Simulation summary

[r2SCAN + Kubo-Greenwood on PBEsol geometries] hexagonal Si₃Ti₅ (#193), randomly distributed Si vacancies, 6.2 defects per 100 lattice sites, i.e. 17% of the Si sublattice, static lattice, directionally averaged (remark: not checked against measurements; may be somewhat high, as the method gives the perfect crystal a resistivity too; the host has few or slow carriers, so it may be off severalfold; run without spin, though such a defect may be magnetic): electrical resistivity in the T → 0 limit = 143 micro-ohm cm, residual resistivity per unit defect concentration = 23 μΩ cm per % of sites